1. monoclinic HfO2, Nb–vacancy complex (Nb_Hf–V_O), charge -2, spin 1/2, on the O site with 4 Hf at a mean 2.20 Å, about C1 symmetry, nucleus: Hf with 6 O at 2.07 to 2.26 Å, 3.14 Å from the atom with the most spin: r²SCAN on HSE06 geometries (remark: hardly checked against measurements for such a metal; the isotropic part lacks core polarization) Hf-177 isotropic HFCC -34.7 MHz, dipolar ¹⁷⁷Hf hyperfine coupling constant T (A∥ = a_iso + 2T) -1.28 MHz